OH-terminated amorphous HfO2 (6.7 OH nm⁻²), N atom (in C4H13HfN2O; bonded to 2 C and Hf, and to Hf of the surface) of the adsorbed product of the step O-Hf(NMe2)3* + H2O → O-Hf(NMe2)2(OH)* + HNMe2 (earlier: Hf(NMe2)4 binds at O-H and loses NMe2 as HNMe2), 0.84 nm⁻² coverage
functional: PBEsol ΔSCF on r2SCAN+rVV10 geometries
remark: its lab check passed, but had no case like this; one small patch, and a learned potential made the glass; the product may have lower forms
binding energy Eb of the nitrogen 1s level with respect to the vacuum level of the surface without adsorbates (calibrated to one measured line): 402.66 eV